Computed values

HISS predicts that an O vacancy near the interface of a-Al$_{2}$O$_{3}$ on ML MoS$_{2}$ (at a depth of 1.5 Å in amorphous Al$_{2}$O$_{3}$ from interface 1, 3-fold coordinated by Al) (remark: one site in one model; one charge is only metastable; a charge may be bound only by the small cell; the same calculation in HSE06 missed its lab check) has a +1/0 transition energy above the valence-band top of single-layer MoS$_{2}$ of 2.48 eV.